Formula & System & Theory & Remark & Frozen-atom removal energy (to take neutral Si(OH) far away with every atom frozen) [eV] \\
\hline
Si(111), with one OH on each top Si atom & recoil ejection of Si(OH) from the surface, kick along the outward normal to the group Si(OH) as a whole, which has 3 Si-Si bonds to the surface and whose Si lies 2.15 Å below the highest atom, 1.15 nm² cell at 0 K & HSE06 on r2SCAN geometries & the same calculation in r2SCAN missed its lab check on differences between elements' cohesive energies & 6.24 \\